Calculated properties

Calculations on Fe3TlCd2 [P4/mmm] with SevenNet-l3i5 (machine-learned potential) (remark: without LO-TO splitting) yield an ω_max(Γ) of 220 cm^-1.